compound  case  method  remark  energy change from isolated reactants to adsorbed products, surface annealed [eV]
clean Mo(110)  reaction RuO4 → Ru* + O* + O* + O* + O*, supercell area of 1.12 nm²  RPBE//r2SCAN+rVV10  not checked against measurements  -10.92